With detailed balance with unit sticking on rev-vdW-DF2, we obtain for CH3CHCH2 adsorbed on Si-terminated IrSi(011) (axes b < a < c) (remark: this method missed its lab check on binding energies) a log10 of the desorption rate constant in s⁻¹ (200 °C) of 6.3, a log10 of the desorption rate constant in s⁻¹ (300 °C) of 8.3 and a log10 of the desorption rate constant in s⁻¹ (400 °C) of 9.7.
With detailed balance with unit sticking on r2SCAN+rVV10//rev-vdW-DF2, we obtain for SiF3CH3 on the Si-terminated (111) surface of C54-phase TiSi2 (remark: the same calculation in rev-vdW-DF2 missed its lab check on binding energies) a log10 of the desorption rate constant in s⁻¹ (200 °C) of 12.8, a log10 of the desorption rate constant in s⁻¹ (300 °C) of 13.2 and a log10 of the desorption rate constant in s⁻¹ (400 °C) of 13.4.
With detailed balance with unit sticking on optB88-vdW//rev-vdW-DF2, we obtain for Al(CH3)2F(ads) on Mo(321) (remark: the same calculation in rev-vdW-DF2 missed its lab check on binding energies) a log10 of the desorption rate constant in s⁻¹ (200 °C) of -5.6, a log10 of the desorption rate constant in s⁻¹ (300 °C) of -1.4 and a log10 of the desorption rate constant in s⁻¹ (400 °C) of 1.6.
With detailed balance with unit sticking on rev-vdW-DF2, we obtain for NHNH(ads) on Ir(111) (remark: this method missed its lab check on binding energies) a log10 of the desorption rate constant in s⁻¹ (200 °C) of -4.8, a log10 of the desorption rate constant in s⁻¹ (300 °C) of -1.0 and a log10 of the desorption rate constant in s⁻¹ (400 °C) of 1.7.
Calculations on MoOI4 adsorbed on Si-terminated hexagonal MoSi2(10-11) with detailed balance with unit sticking on RPBE//rev-vdW-DF2 (remark: the same calculation in rev-vdW-DF2 missed its lab check on binding energies) yield a log10 of the desorption rate constant in s⁻¹ (200 °C) of 0.3, a log10 of the desorption rate constant in s⁻¹ (300 °C) of 3.5 and a log10 of the desorption rate constant in s⁻¹ (400 °C) of 5.7.
Calculations on CH4(ads) on Ru(10-15) with detailed balance with unit sticking on r2SCAN+rVV10//rev-vdW-DF2 (remark: the same calculation in rev-vdW-DF2 missed its lab check on binding energies) yield a log10 of the desorption rate constant in s⁻¹ (200 °C) of 9.4, a log10 of the desorption rate constant in s⁻¹ (300 °C) of 10.1 and a log10 of the desorption rate constant in s⁻¹ (400 °C) of 10.5.
With detailed balance with unit sticking on rev-vdW-DF2, we obtain for Al(CH3)2Cl(ads) on W(110) (remark: this method missed its lab check on binding energies; some starts fell apart, so it may be short-lived) a log10 of the desorption rate constant in s⁻¹ (200 °C) of -3.7, a log10 of the desorption rate constant in s⁻¹ (300 °C) of 0.0 and a log10 of the desorption rate constant in s⁻¹ (400 °C) of 2.6.
With detailed balance with unit sticking on RPBE//rev-vdW-DF2, we obtain for cyclo-C(CH2)CHCHCHCH_ads at the Rh(111) surface (remark: the same calculation in rev-vdW-DF2 missed its lab check on binding energies) a log10 of the desorption rate constant in s⁻¹ (200 °C) of -1.5, a log10 of the desorption rate constant in s⁻¹ (300 °C) of 2.0 and a log10 of the desorption rate constant in s⁻¹ (400 °C) of 4.4.
Calculations on the CH2CHNH2 adsorbate on the Al/Ni-terminated NiAl(110) facet with detailed balance with unit sticking on r2SCAN+rVV10//rev-vdW-DF2 (remark: the same calculation in rev-vdW-DF2 missed its lab check on binding energies) yield a log10 of the desorption rate constant in s⁻¹ (200 °C) of 6.9, a log10 of the desorption rate constant in s⁻¹ (300 °C) of 8.8 and a log10 of the desorption rate constant in s⁻¹ (400 °C) of 10.1.
Calculations on Al(C2H5)Cl2 adsorbed on the Al-terminated Al3Ta(110) surface with detailed balance with unit sticking on r2SCAN+rVV10//rev-vdW-DF2 (remark: the same calculation in rev-vdW-DF2 missed its lab check on binding energies) yield a log10 of the desorption rate constant in s⁻¹ (200 °C) of -5.0, a log10 of the desorption rate constant in s⁻¹ (300 °C) of -1.0 and a log10 of the desorption rate constant in s⁻¹ (400 °C) of 1.7.
Calculations on the CH2CNH adsorbate on the Ni/Si-terminated NiSi(111) facet with detailed balance with unit sticking on optB88-vdW//rev-vdW-DF2 (remark: the same calculation in rev-vdW-DF2 missed its lab check on binding energies) yield a log10 of the desorption rate constant in s⁻¹ (200 °C) of -7.9, a log10 of the desorption rate constant in s⁻¹ (300 °C) of -3.2 and a log10 of the desorption rate constant in s⁻¹ (400 °C) of 0.0.
With detailed balance with unit sticking on rev-vdW-DF2, we obtain for AlHCl2 adsorbed on Al-terminated θ-CuAl2(001) (remark: this method missed its lab check on binding energies) a log10 of the desorption rate constant in s⁻¹ (200 °C) of -0.7, a log10 of the desorption rate constant in s⁻¹ (300 °C) of 2.3 and a log10 of the desorption rate constant in s⁻¹ (400 °C) of 4.4.
Calculations on HfBr3 on Si-terminated HfSi(210) (b < c < a setting) with detailed balance with unit sticking on RPBE//rev-vdW-DF2 (remark: the same calculation in rev-vdW-DF2 missed its lab check on binding energies) yield a log10 of the desorption rate constant in s⁻¹ (200 °C) of -8.4, a log10 of the desorption rate constant in s⁻¹ (300 °C) of -3.8 and a log10 of the desorption rate constant in s⁻¹ (400 °C) of -0.7.
With detailed balance with unit sticking on optB88-vdW//rev-vdW-DF2, we obtain for TiCpCl3 adsorbed on Al-terminated Al3Ti(110) (remark: the same calculation in rev-vdW-DF2 missed its lab check on binding energies) a log10 of the desorption rate constant in s⁻¹ (200 °C) of 6.1, a log10 of the desorption rate constant in s⁻¹ (300 °C) of 7.9 and a log10 of the desorption rate constant in s⁻¹ (400 °C) of 9.1.
Calculations on SiCl2(CH3)2(ads) on Cu(111) with detailed balance with unit sticking on r2SCAN+rVV10//rev-vdW-DF2 (remark: the same calculation in rev-vdW-DF2 missed its lab check on binding energies) yield a log10 of the desorption rate constant in s⁻¹ (200 °C) of 10.6, a log10 of the desorption rate constant in s⁻¹ (300 °C) of 11.5 and a log10 of the desorption rate constant in s⁻¹ (400 °C) of 12.0.
With detailed balance with unit sticking on r2SCAN+rVV10//rev-vdW-DF2, we obtain for the CoCl2 adsorbate on the Al/Co-terminated CoAl(110) facet (remark: the same calculation in rev-vdW-DF2 missed its lab check on binding energies; the energy of spin polarization is rev-vdW-DF2's; the slab's lower magnetic state isn't used) a log10 of the desorption rate constant in s⁻¹ (200 °C) of -7.7, a log10 of the desorption rate constant in s⁻¹ (300 °C) of -3.4 and a log10 of the desorption rate constant in s⁻¹ (400 °C) of -0.4.
With detailed balance with unit sticking on RPBE//rev-vdW-DF2, we obtain for SiH3Cl adsorbed on the Si-terminated Mo3Si(110) surface (remark: the same calculation in rev-vdW-DF2 missed its lab check on binding energies) a log10 of the desorption rate constant in s⁻¹ (200 °C) of 7.8, a log10 of the desorption rate constant in s⁻¹ (300 °C) of 9.3 and a log10 of the desorption rate constant in s⁻¹ (400 °C) of 10.4.
Calculations on SiF3I adsorbed on the Si-terminated NiSi2(111) surface with detailed balance with unit sticking on optB88-vdW//rev-vdW-DF2 (remark: the same calculation in rev-vdW-DF2 missed its lab check on binding energies) yield a log10 of the desorption rate constant in s⁻¹ (200 °C) of 12.2, a log10 of the desorption rate constant in s⁻¹ (300 °C) of 12.8 and a log10 of the desorption rate constant in s⁻¹ (400 °C) of 13.2.
Calculations on O2 adsorbed on the Al-terminated RuAl(100) surface with detailed balance with unit sticking on r2SCAN+rVV10//rev-vdW-DF2 (remark: the same calculation in rev-vdW-DF2 missed its lab check on binding energies) yield a log10 of the desorption rate constant in s⁻¹ (200 °C) of -17.4, a log10 of the desorption rate constant in s⁻¹ (300 °C) of -11.6 and a log10 of the desorption rate constant in s⁻¹ (400 °C) of -7.6.
Calculations on atomic Cl adsorbed on Al/Rh-terminated RhAl(110) with detailed balance with unit sticking on r2SCAN+rVV10//rev-vdW-DF2 (remark: the same calculation in rev-vdW-DF2 missed its lab check on binding energies) yield a log10 of the desorption rate constant in s⁻¹ (200 °C) of -24.6, a log10 of the desorption rate constant in s⁻¹ (300 °C) of -17.9 and a log10 of the desorption rate constant in s⁻¹ (400 °C) of -13.1.